Computed values

When a Si atom (bonded to 1 O at 1.61 Å, 2 N at 1.72 to 1.87 Å and 1 C at 1.86 Å; 2.0 Å from the defect's centre; 0.7 Å into the 4H-SiC from the interface) at interstitial H (charge +1; 1.9 Å into the 4H-SiC from the interface) in a stack of nitrided SiO2 on 4H-SiC(11-20) is calculated with HSE06 ΔSCF (remark: atoms' shifts narrowly missed their lab check; one small model of the interface; the frozen core made Si's shifts 12% too large in test molecules), the defect-induced shift in the Si 2p binding energy of the same atom is 1.16 eV.